DFT results

LiMgWF6 (space group P-31c) by r2SCAN+U -> mn* parallel to the (001) plane 0.61 m₀, me* along c 0.67 m₀
triclinic Rb2RhNp3O12 (space group P-1) by DFT-r2SCAN -> electron mass 14° off the [01−1] direction 1.2 m₀, electron effective mass at 18° from the b axis 7.8 m₀
Rb2Te5 (space group C2/m) by r2SCAN+rVV10 -> CB effective mass me* at 28° from the a* direction 0.079 m₀, electron effective mass in a direction tilted 28 degrees from the c axis 2.0 m₀, effective electron mass in the b direction 2.5 m₀
RbFeSe2 (space group C2/c) by r2SCAN+rVV10 -> electron effective mass in a direction tilted 2 degrees from the c axis 2.2 m₀, CB effective mass me* at 2° from the a* direction 9.3 m₀, effective electron mass in the b direction 12 m₀